Simulation summary

When the (101) surface of Ta5Cu4Ge4 [I4/m] (6.9 Å film) is calculated with DFT-HSE06, the DOS near E$_F$ (about ±0.2 eV) is 0.345 states/eV per atom.